First-principles data

- orthorhombic Al4PAsSb2 (Amm2): GGA-PBEsol S-wave velocity of the polycrystalline material 3.023 km s⁻¹, elastic Debye temperature θ_D 341.5 K
- orthorhombic Ti3CoIr2Rh3Al3 (Imm2): MACE-MPA-0 (machine-learned potential) (remark: doubtful: it relaxed to a cell whose proportions differ from the given one's by over 8%) S-wave velocity of the polycrystalline material 2.460 km s⁻¹, elastic Debye temperature θ_D 342.9 K
- Ba2Sr2O3 (Cmm2): GGA-PBEsol S-wave velocity of the polycrystalline material 1.703 km s⁻¹, elastic Debye temperature θ_D 187.5 K
- triclinic SrCaWO5 (P1): GGA-PBEsol S-wave velocity of the polycrystalline material 2.164 km s⁻¹, elastic Debye temperature θ_D 287.9 K
- triclinic Na3Cu3P2Se4S4 (P1): PET-OMat-S+D3(BJ) (machine-learned potential) S-wave velocity of the polycrystalline material 1.765 km s⁻¹, elastic Debye temperature θ_D 214.1 K
- tetragonal ordered Pd4Te0.5S0.5 (P-4): r2SCAN meta-GGA S-wave velocity of the polycrystalline material 1.882 km s⁻¹, elastic Debye temperature θ_D 251.0 K
- orthorhombic SrCaZn2O4 (Pmn2_1): MACE-MPA-0 (machine-learned potential) S-wave velocity of the polycrystalline material 3.164 km s⁻¹, elastic Debye temperature θ_D 439.7 K
- Fe2Ni5 (R-3m): GGA-PBEsol S-wave velocity of the polycrystalline material 3.288 km s⁻¹, elastic Debye temperature θ_D 498.1 K
- Cs2U2O6BrCl (Pm): GGA-PBEsol S-wave velocity of the polycrystalline material 1.558 km s⁻¹, elastic Debye temperature θ_D 181.3 K
- CoRuCuAl3 (I4/mmm): PET-OMat-S (machine-learned potential) S-wave velocity of the polycrystalline material 3.581 km s⁻¹, elastic Debye temperature θ_D 507.2 K
- tetragonal Hf3TiIn2Al2 (I4mm): PET-OMAD-S (machine-learned potential) S-wave velocity of the polycrystalline material 2.412 km s⁻¹, elastic Debye temperature θ_D 299.5 K
- orthorhombic Hf2TiCu4Si4 (Immm): PET-OMAD-S (machine-learned potential) S-wave velocity of the polycrystalline material 2.980 km s⁻¹, elastic Debye temperature θ_D 409.6 K
- orthorhombic Ru6Co6Cu3Ni (Fmm2): PET-OMat-S (machine-learned potential) S-wave velocity of the polycrystalline material 2.885 km s⁻¹, elastic Debye temperature θ_D 416.3 K
- monoclinic Fe2PdPtTe8 (C2/m): SevenNet-0 (machine-learned potential) S-wave velocity of the polycrystalline material 1.121 km s⁻¹, elastic Debye temperature θ_D 130.0 K
- Fe8Pt4NiPd (Amm2): EAM (force field) (remark: doubtful: it relaxed to a cell whose proportions differ from the given one's by over 8%) S-wave velocity of the polycrystalline material 1.994 km s⁻¹, elastic Debye temperature θ_D 289.4 K
- orthorhombic Ba2Mg2SiGe (Pmc2_1): MACE-MPA-0 (machine-learned potential) S-wave velocity of the polycrystalline material 2.080 km s⁻¹, elastic Debye temperature θ_D 225.7 K
- monoclinic Sr4Cu3Pd (Pm): PET-MAD-S 1.6 (machine-learned potential) S-wave velocity of the polycrystalline material 1.947 km s⁻¹, elastic Debye temperature θ_D 203.5 K
- monoclinic Nb2Cr3C2 (C2/m): GGA-PBEsol S-wave velocity of the polycrystalline material 4.175 km s⁻¹, elastic Debye temperature θ_D 628.1 K
- triclinic V2Ni8AlGa (P-1): r2SCAN meta-GGA S-wave velocity of the polycrystalline material 3.103 km s⁻¹, elastic Debye temperature θ_D 462.9 K
- La3YCo2In2 (Cm): PET-OMat-S (machine-learned potential) S-wave velocity of the polycrystalline material 1.744 km s⁻¹, elastic Debye temperature θ_D 194.2 K
- hexagonal MnIr3 (P6_3/mmc): GGA-PBEsol (remark: not the ground state) S-wave velocity of the polycrystalline material 2.903 km s⁻¹, elastic Debye temperature θ_D 406.0 K
- Ta2Ru5Rh (Amm2): MACE-MPA-0 (machine-learned potential) S-wave velocity of the polycrystalline material 2.878 km s⁻¹, elastic Debye temperature θ_D 390.8 K
- monoclinic ordered Hg0.25Zn0.75Te (Cm): GGA-PBEsol S-wave velocity of the polycrystalline material 1.809 km s⁻¹, elastic Debye temperature θ_D 195.1 K
- orthorhombic Ti3RePd10Cu2 (Pmmm): SevenNet-l3i5 (machine-learned potential) S-wave velocity of the polycrystalline material 2.206 km s⁻¹, elastic Debye temperature θ_D 300.8 K
- monoclinic Co4As3PS4 (Cm): PET-OMat-S (machine-learned potential) S-wave velocity of the polycrystalline material 3.889 km s⁻¹, elastic Debye temperature θ_D 524.4 K
- orthorhombic ZrNb2Ti3Ge2Si (Amm2): PET-MAD-S 1.6 (machine-learned potential) S-wave velocity of the polycrystalline material 3.527 km s⁻¹, elastic Debye temperature θ_D 455.8 K
- TaMoFe4 (P-3m1): GGA-PBEsol (remark: doubtful) S-wave velocity of the polycrystalline material 3.334 km s⁻¹, elastic Debye temperature θ_D 482.6 K
- orthorhombic Ta2Nb3Mo (Amm2): PET-OMAD-S (machine-learned potential) S-wave velocity of the polycrystalline material 1.618 km s⁻¹, elastic Debye temperature θ_D 211.8 K
- Sr4AlGaTe8 (Pm): PET-OMAD-S (machine-learned potential) S-wave velocity of the polycrystalline material 1.646 km s⁻¹, elastic Debye temperature θ_D 171.4 K
- tetragonal Co3Al (I4/mmm): GGA-PBEsol S-wave velocity of the polycrystalline material 3.106 km s⁻¹, elastic Debye temperature θ_D 467.0 K
- monoclinic Ba3SrCu2As2O2 (Pm): r2SCAN meta-GGA S-wave velocity of the polycrystalline material 2.318 km s⁻¹, elastic Debye temperature θ_D 266.9 K
- monoclinic SnPbSi4Ge6 (C2): r2SCAN meta-GGA S-wave velocity of the polycrystalline material 3.147 km s⁻¹, elastic Debye temperature θ_D 360.0 K